{"formula": "Br5 Cl3 Ta2", "sg": "Cm", "xc": "PET-OMat-S+D3(BJ) (machine-learned potential)", "volume [Å^3/atom]": 27.4}